Simulation summary

BeAg2TiO4 (space group I-42m) by r²SCAN -> enthalpy of formation -1.94 eV atom⁻¹
Pd2Ni2GeSi (space group P4mm) by PET-OMat-S (machine-learned potential) -> enthalpy of formation -0.56 eV atom⁻¹
LiNbRhIn (space group F-43m, cubic) by MS-B86bl -> enthalpy of formation -0.41 eV atom⁻¹
LiBaAgVSe4 (space group I-4) by r²SCAN -> enthalpy of formation -1.18 eV atom⁻¹